Computed values

gas-phase reaction Zn(OEt)2 → Zn(OH)(OEt) + C2H4 by CCSD(T)//PBE0-D3(BJ) (remark: not checked against measurements) => activation enthalpy at 298 K (one step) 253.6 kJ/mol
vapor-phase conversion of SiHCl₃ and NH₂ into SiCl₃ and NH₃ by an abstraction mechanism by CCSD(T)//ωB97X-D3(BJ) (remark: the same calculation in ωB97M-V missed its lab check on activation energies) => activation enthalpy at 298 K (from separated reactants, doublet path) 20.1 kJ/mol
gas-phase ligand-exchange reaction TiF₄ + SiH(CH₃)₃ → TiHF₃ + SiF(CH₃)₃ by r2SCAN-D4//ωB97X-D3(BJ) (remark: not checked against measurements) => activation enthalpy at 298 K (from separated reactants, singlet path) 82.4 kJ/mol
the gas-phase reaction Ge(NEtMe)4 → Ge(NHMe)(NEtMe)3 + C2H4 by ωB97M-V//PBE0-D3(BJ) (remark: not checked against measurements) => activation enthalpy at 298 K (one step) 274.5 kJ/mol, Gibbs energy of activation at 298 K and 1 bar (one step) 271 kJ/mol, Gibbs energy of activation at 500 K and 1 bar (one step) 269 kJ/mol, Gibbs energy of activation at 700 K and 1 bar (one step) 267 kJ/mol
gas-phase reaction ZrCp(OiPr)3 → ZrCp(OH)(OiPr)2 + propene by ωB97M-V//PBE0-D3(BJ) (remark: not checked against measurements) => activation enthalpy at 298 K (one step) 264.9 kJ/mol, Gibbs energy of activation at 298 K and 1 bar (one step) 266 kJ/mol, Gibbs energy of activation at 500 K and 1 bar (one step) 267 kJ/mol, Gibbs energy of activation at 700 K and 1 bar (one step) 268 kJ/mol
the gas-phase reaction MoOF4 + cyclo[NHSiH2NHSiH2] → Mo(cyclo[NSiH2NHSiH2])(OH)F4, second reactant: a molecular model of a silazane ring of two Si; surface modeled: silicon nitride by r2SCAN-D4//ωB97X-D3(BJ) (remark: not checked against measurements; a structure keeps a stray imaginary mode) => activation enthalpy at 298 K (from separated reactants, singlet path) 111.6 kJ/mol
the gas-phase reaction MoOCl4 + HOSiH2OSiH2OH → Mo(OSiH2OSiH2OH)(OH)Cl4, second reactant: a molecular model of a pair of neighbouring silanols; surface modeled: silica by PBE0-D3(BJ)//ωB97X-D3(BJ) (ωB97X-V for some structures) (remark: not checked against measurements; a proton relay through the neighboring OH wasn't searched, and can be far lower) => activation enthalpy at 298 K (from separated reactants, singlet path) 79.3 kJ/mol
gas-phase reaction Al(iPr-amd)I2 → Al(CH3)I2 + CH3CH(CH3)NC(CH3)NCHCH3, iPr-amd: N,N'-diisopropylacetamidinate by PBE0-D3(BJ) (remark: the same calculation in ωB97M-V missed its lab check on main-group barriers; the saddle lies below the separated products; a bond opens before this saddle, over an unknown barrier) => activation enthalpy at 298 K (one step) 255.1 kJ/mol, activation entropy at 298 K and 1 bar (one step) -23 J/(mol K)
gas-phase ligand-exchange reaction SiCl₄ + Zn(C₂H₅)₂ → SiCl₃CH₂CH₃ + Zn(C₂H₅)Cl by r2SCAN-D4//ωB97X-D3(BJ) (remark: not checked against measurements) => activation enthalpy at 298 K (from separated reactants, singlet path) 84.3 kJ/mol
gas-phase reaction HCl + Si(CH3)(OSiH3)3 → CH4 + SiCl(OSiH3)3, second reactant: a molecular model of a methyl; surface modeled: a low-k organosilicate by CCSD(T)//ωB97X-D3(BJ) (remark: not checked against measurements) => activation enthalpy at 298 K (from separated reactants, singlet path) 165.3 kJ/mol
gas-phase reaction LaI3 + H2O → LaI2(OH) + HI by CCSD(T)//PBE0-D3(BJ) (remark: not checked against measurements; the saddle lies below the separated products; the reactants first form a complex; the barrier from the reactants' complex may be much higher) => activation enthalpy at 298 K (one step, from separated reactants) -9.3 kJ/mol
gas-phase reaction AlMe2(nPr) → AlHMe2 + propene by ωB97M(2)//PBE0-D3(BJ) (remark: the same calculation in ωB97M-V missed its lab check) => activation enthalpy at 298 K (one step) 120.4 kJ/mol
gas-phase reaction SiMe3(NC4H8) + NH3 → SiMe2(NH2)(NC4H8) + CH4, NC4H8: pyrrolidino by r2SCAN-D4//PBE0-D3(BJ) (remark: not checked against measurements; the barrier from the reactants' complex may be much higher) => activation enthalpy at 298 K (one step, from separated reactants) 194.6 kJ/mol
vapor-phase conversion of SiBr₄ and CH₃ into SiBr₃ and CH₃Br by an abstraction mechanism by PW6B95-D3(BJ)//ωB97X-D3(BJ) (remark: the same calculation in ωB97M-V missed its lab check on activation energies) => activation enthalpy at 298 K (from separated reactants, doublet path) 68.1 kJ/mol
gas-phase reaction Co(acac)2 + HF → CoF(acac) + Hacac, acac: acetylacetonato by r2SCAN-D4//PBE0-D3(BJ) (remark: not checked against measurements; the saddle lies below the separated products; the barrier from the reactants' complex may be much higher) => activation enthalpy at 298 K (one step, from separated reactants) -1.1 kJ/mol
gas-phase reaction B(nBu)Cl2 → BHCl2 + C4H8, C4H8: 1-butene by r2SCAN-D4//PBE0-D3(BJ) (remark: the same calculation in ωB97M-V missed its lab check) => activation enthalpy at 298 K (one step) 147.3 kJ/mol
gas-phase reaction Mg(Me-amd)2 + H2O → Mg(OH)(Me-amd) + HMe-amd, Me-amd: N,N'-dimethylacetamidinato by PBE0-D3(BJ) (remark: not checked against measurements; the saddle lies below the separated products; the reactants first form a complex; the barrier from the reactants' complex may be much higher) => activation enthalpy at 298 K (one step, from separated reactants) -48.1 kJ/mol, activation entropy at 298 K and 1 bar (one step, from separated reactants) -160 J/(mol K)
gas-phase reaction CH3CHCCCH2 → CH3CCCCH + H2 by PBE0-D3(BJ) (remark: the same calculation in ωB97M-V missed its lab check on main-group barriers) => activation enthalpy at 298 K (one step) 338.5 kJ/mol, activation entropy at 298 K and 1 bar (one step) -5 J/(mol K)
gas-phase ligand exchange Si(CH3)3(N(CH3)2) + AlCl3 → SiCl(CH3)3 + Al(N(CH3)2)Cl2 by PW6B95-D3(BJ)//ωB97X-D3(BJ) (remark: not checked against measurements; the saddle lies below the separated products) => activation enthalpy at 298 K (from separated reactants, singlet path) -19.4 kJ/mol
gas-phase reaction WCl4 + SiH4 → WHCl3 + SiH3Cl by r2SCAN-D4//PBE0-D3(BJ) (remark: not checked against measurements; oxidative addition wasn't searched) => activation enthalpy at 298 K (one step, from separated reactants) 68.9 kJ/mol
gas-phase reaction Ir(acac)3 + H2 → IrH(acac)2 + Hacac, acac: acetylacetonato by ωB97M(2)//PBE0-D3(BJ) (remark: not checked against measurements; oxidative addition wasn't searched) => activation enthalpy at 298 K (one step, from separated reactants) 177.3 kJ/mol
gas-phase reaction PH2(NMe2) → PH + HNMe2 by CCSD(T)//PBE0-D3(BJ) (remark: not checked against measurements; the products need a change of spin) => activation enthalpy at 298 K (one step) 212.3 kJ/mol
gas-phase reaction Pt(MeCp)Me3 + HF → PtMe3F + MeCpH by ωB97M(2)//PBE0-D3(BJ) (remark: not checked against measurements; the saddle lies below the separated products; the barrier from the reactants' complex may be much higher) => activation enthalpy at 298 K (one step, from separated reactants) 72.5 kJ/mol
gas-phase reaction Al(iPr-amd)(C2H5)2 → Al(CH3CH(CH3)NC(CH2)NCH(CH3)CH3)(C2H5) + C2H6, iPr-amd: N,N'-diisopropylacetamidinate by PBE0-D3(BJ) (remark: the same calculation in ωB97M-V missed its lab check on main-group barriers) => activation enthalpy at 298 K (one step) 240.6 kJ/mol, activation entropy at 298 K and 1 bar (one step) -32 J/(mol K)
gas-phase reaction CH3NHCH2CH2N(CH3)CH3 → CH3N(CH3)CH2CH2NCH2 + H2 by PBE0-D3(BJ) (remark: the same calculation in ωB97M-V missed its lab check on main-group barriers) => activation enthalpy at 298 K (one step) 275.4 kJ/mol, activation entropy at 298 K and 1 bar (one step) -22 J/(mol K)
the gas-phase abstraction Pt(CH3)2(cod) + H → Pt(CH2)(CH3)(cod) + H2, cod: 1,5-cyclooctadiene by PW6B95-D3(BJ)//ωB97X-D3(BJ) (remark: the same calculation in ωB97M-V missed its lab check on activation energies) => activation enthalpy at 298 K (from separated reactants, doublet path) 13.6 kJ/mol
the gas-phase reaction TeH(vinyl) → TeH2 + C2H2 by PBE0-D3(BJ) (remark: not checked against measurements) => activation enthalpy at 298 K (one step) 251.6 kJ/mol, activation entropy at 298 K and 1 bar (one step) 41 J/(mol K)
gas-phase reaction Bi(OEt)3 + H2O → Bi(OH)(OEt)2 + EtOH by CCSD(T)//PBE0-D3(BJ) (remark: not checked against measurements; the barrier from the reactants' complex may be much higher) => activation enthalpy at 298 K (one step, from separated reactants) 18.6 kJ/mol
gas-phase reaction Mo(NtBu)2(StBu)2 + SiH4 → Mo(NtBu)2H(StBu) + SiH3(StBu) by PBE0-D3(BJ) (remark: not checked against measurements) => activation enthalpy at 298 K (one step, from separated reactants) 75.9 kJ/mol, activation entropy at 298 K and 1 bar (one step, from separated reactants) -157 J/(mol K)
the gas-phase ligand exchange Al(CH3)2Cl + SiH3N(CH3)2 → Al(N(CH3)2)(CH3)Cl + SiH3CH3 by CCSD(T)//ωB97X-D3(BJ) (remark: not checked against measurements) => activation enthalpy at 298 K (from separated reactants, singlet path) 5.4 kJ/mol
the gas-phase reaction ZrBr4 + H2O → ZrBr3(OH) + HBr by ωB97M(2)//PBE0-D3(BJ) (remark: not checked against measurements; the barrier from the reactants' complex may be much higher) => activation enthalpy at 298 K (one step, from separated reactants) 24.2 kJ/mol
gas-phase protolysis Co(acac)2 + HCl → Co(acac)Cl + Hacac, Hacac: acetylacetone (enol), acac: acetylacetonate by PBE0-D3(BJ)//ωB97X-D3(BJ) (remark: the same calculation in ωB97M-V missed its lab check on activation energies; the saddle lies below the separated products) => activation enthalpy at 298 K (from separated reactants, quartet path) -0.4 kJ/mol